Within HISS, La2PtGe3 (Imm2) is found to have a computed bandgap of 0.00 eV.